Simulation summary

| compound | space group | system | functional | remark | result |
|---|---|---|---|---|---|
| FePSe | P2_1/c | Si-for-P substitution (Si_P), 1 in 12 | PET-MAD-S 1.6 (machine-learned potential) | - | ΔE_sub 0.69 eV |
| magnesium cadmium zinc sulfide (MgCd2Zn2S5) | Cm | (010) facet, 3.9 Å film | HSE06 | - | average distance from each atom to its closest neighbor 2.312 Å; film thickness (nucleus to nucleus) 2.458 Å; shortest interatomic distance 2.254 Å |
| barium lanthanum telluride (BaLaTe2) | R3m | neutral Ba self-interstitial (Ba_i), 28-atom cell, from the pure elements | HSE06 | doubtful: it includes the strain energy of another functional's geometry | E_f 2.10 eV |
| calcium gold germanide (Ca3Au4Ge2) | C2/m | (110) facet, 8.2 Å film | r2SCAN+SOC | - | vacuum work function 3.46 eV |
| europium cobalt germanide (EuCoGe3) | I4mm | - | HSE06 | - | computed VBM–CBM gap 0.00 eV |
| Mg6SSe5 | C2/m | - | PET-OMat-S (machine-learned potential) | - | volume 20.4 Å³ per atom |
| Li5NBr2 | Immm | (010) surface, 12.0 Å film | HSE06 | - | IP 3.72 eV |
| In3GeO6 | Cmc2_1 | neutral missing O atom (V_O) (site 1 of 4), 40-atom cell | PBEsol | - | density of electronic states g(E) within roughly 0.4 eV on either side of the Fermi level 0.076 states/eV per atom |
| lithium lanthanum iron oxide (LiLa2FeO6) | R-3 | Te-for-Fe substitution (Te_Fe), 1 in 4 | r2SCAN+rVV10 | not the ground state | total spin magnetic moment of the cell 8 Bohr magnetons; largest local spin magnetic moment μ_spin 2.215 Bohr magnetons |
| HfZrS2Se2 | C2/m | sheet, 2 layers | SCAN+rVV10 | - | electron affinity 5.20 eV |
| yttrium platinum nickel silicide (Y2PtNi3Si4) | P-4m2 | neutral Pt on the Si site (Pt_Si) (site 1 of 3), 30-atom cell, from the pure elements | HSE06 | doubtful: it includes the strain energy of another functional's geometry | E_f 0.85 eV |
| AcCN2F | P2_1/m | neutral missing F atom (V_F), 40-atom cell, from the pure elements | r2SCAN+rVV10 | - | E_f 6.66 eV |